| compound | case | method | closest cerium–oxygen distance, charge state +2 [angstrom] | Ce dopant offset from the lattice site at q = +2 [angstrom] | closest cerium–oxygen distance, charge state +1 [angstrom] | Ce dopant offset from the lattice site at q = +1 [angstrom] |
|---|---|---|---|---|---|---|
| tetragonal PbTiO3 | substitutional Ce on the Pb site | DFT-r2SCAN | 2.30 | 0.18 | 2.45 | 0.03 |